PBEsol predicts that Si: silicon with 1 Cu and 1 Li added, in charge state +1, structure 8d0639 has a net change in energy since the start of -0.92 eV.